DFT results

At the r²SCAN level, V5CrFe4 (space group P4/mmm, #123) shows a volume dependence of the magnetic moment, ∂ln m/∂ln V of 2.58 and a bulk modulus of elasticity of 110 GPa.
According to r²SCAN, Sc2NiPt3Si4 (space group P-4m2, #115) has a volume dependence of the magnetic moment, ∂ln m/∂ln V of 2.64 and a bulk modulus of elasticity of 163 GPa.
At the r²SCAN level, MnRhIr6 (space group P4/mmm, #123) shows a volume dependence of the magnetic moment, ∂ln m/∂ln V of 1.51 and a bulk modulus of elasticity of 312 GPa.
According to r²SCAN, NbCo4Au (space group F-43m) has a volume dependence of the magnetic moment, ∂ln m/∂ln V of 1.05 and a bulk modulus of elasticity of 200 GPa.